Computed values

When a •N≡Ga3 dangling bond with an added Cl, near the interface of Si3N4 on polar-face Al0.25Ga0.75N (d = 1.0 Å into Al0.25Ga0.75N, interface 2: N-polar Al0.25Ga0.75N(000-1)/Si3N4) is calculated with HISS (remark: one site in one model; the site was built around H, so may be tight; a lower structure may be missing; the passivant doesn't stay bonded at the defect; the defect moves or rebonds away from this site; not checked against measurements), the Eb(Cl) at constant q = -1 (vs. free Cl atom, Eb > 0 means bound) is -0.44 eV and the Eb vs. free Cl atom (EF = Ec of Al0.25Ga0.75N, > 0 if bound) is 2.04 eV.

We ran hybrid DFT (HSE06) on a Ga dangling bond with N_3 back-bonding and an added Cl, near the SiO2/Al0.25Ga0.75N interface on the polar faces (0.6 Å deep in Al0.25Ga0.75N, measured from interface 1, its cation face (0001) adjoining SiO2) (remark: one site in one model; the site was built around H, so may be tight; a lower structure may be missing; the passivant also bonds to other atoms; a nearby site is lower; a lower state of another sort isn't counted; not checked against measurements) and found that its Eb(Cl) at constant q = -1 (vs. free Cl atom, Eb > 0 means bound) is 3.17 eV.

We ran hybrid DFT (HSE06) on the Cl-decorated V_O near the interface between the (100) face of orthorhombic Hf0.5Zr0.5O2 and amorphous SiO2 (orthorhombic Hf0.5Zr0.5O2 side, distance to interface 1 = 0.7 Å) (remark: one site in one model; a lower state of another sort isn't counted; not checked against measurements) and found that its binding energy (positive if bound) relative to a free Cl atom (Fermi level at the VBM of orthorhombic Hf0.5Zr0.5O2) is -1.28 eV and its binding energy (positive if bound) relative to a free Cl atom (Fermi level at mid-gap of orthorhombic Hf0.5Zr0.5O2) is 1.50 eV.

When a V_O–Cl complex near the Si(001)/HfO2 interface (a-HfO2 region, 0.3 Å from interface 1 (top face of Si(001) facing HfO2)) is calculated with hybrid DFT (HSE06) (remark: one site in one model; the defect moves or rebonds away from this site; a nearby site is lower; includes a wider rearrangement of the stack; not checked against measurements), the E_bind (isolated Cl atom reference, EF = E_VBM(Si), > 0 if bound) is 4.33 eV, the energy gained on binding a free chlorine atom when the Fermi level lies at silicon mid-gap is 3.76 eV and the Cl detachment energy to a free atom (electron chemical potential at the Si conduction band bottom, positive if bound) is 3.20 eV.

When a Si dangling bond (backed by two Si and one Ge) with added Cl near the interface of HfO2/SiO2 on Si0.5Ge0.5(001) strained to Si (0.6 Å into the Si0.5Ge0.5 from interface 1, its upper (001) face against SiO2) is calculated with hybrid DFT (HSE06) (remark: one site in one model; the site was built around H, so may be tight; a lower structure may be missing; not checked against measurements), the Eb(Cl) at constant q = 0 (vs. free Cl atom, Eb > 0 means bound) is 4.04 eV, the binding energy of Cl in the p-type limit (EF at the Si0.5Ge0.5 VBM, free-atom reference, positive if bound) is 4.04 eV, the Cl binding energy relative to the gas-phase atom (positive when bound, EF midway between the VBM and CBM of Si0.5Ge0.5) is 3.97 eV and the Eb vs. free Cl atom (EF = Ec of Si0.5Ge0.5, > 0 if bound) is 3.60 eV.

We ran hybrid DFT (HSE06) on an O vacancy with added Cl near the interface of orthorhombic HfO2(100) on amorphous SiO2 (0.7 Å into the orthorhombic HfO2 from interface 1) (remark: one site in one model; not checked against measurements) and found that its Eb(Cl) at constant q = +1 (vs. free Cl atom, Eb > 0 means bound) is 3.25 eV, its Eb(Cl) at constant q = 0 (vs. free Cl atom, Eb > 0 means bound) is 2.55 eV and its binding energy (positive if bound) relative to a free Cl atom (Fermi level at the CBM of orthorhombic HfO2) is 3.16 eV.